Simulation summary

compound	case	theory	remark	ΔE$_{form}$ (ref. SiH$_4$(g) and H$_2$(g)) [eV]
adsorbed SiH$_3$SiHSiH$_3$ on a CoSi(100) surface terminated by cobalt and silicon and already carrying 2.6 acetylacetonate ligands per square nanometer	1.56 nm² cell, acac: acetylacetonate	RPBE//rev-vdW-DF2	the same calculation in rev-vdW-DF2 missed its lab check on clean surfaces	-0.16